We ran DFT-PBEsol on Cs<sub>4</sub>Cu<sub>4</sub>TeSe<sub>3</sub> (space group Cm, #8) and found that its bulk modulus is 15 GPa.